Calculated properties

trigonal Pd2Si (palladium silicide) (P31m), Ni at the Pd position (4-fold site), substitution level 1/18 by HSE06 → density of states within about 0.4 eV of the Fermi level 0.176 states/eV per atom